DFT results

| Compound | System | Method | Remark | ¹⁷O QCC (C_Q) [MHz] |
|---|---|---|---|---|
| amorphous InGaZnO4 | O atom (bonded to 2 In and 1 Ga; 2.93 Å from the defect) at an O vacancy (charge 0; the missing O was bonded to 2 In and 2 Ga; nearest metals In at 1.6 Å, Ga at 2.0 Å, Ga at 2.4 Å, In at 2.6 Å and Zn at 2.9 Å) | LAK on r2SCAN geometries | such values missed their lab check; a learned potential made the glass | 3.97 |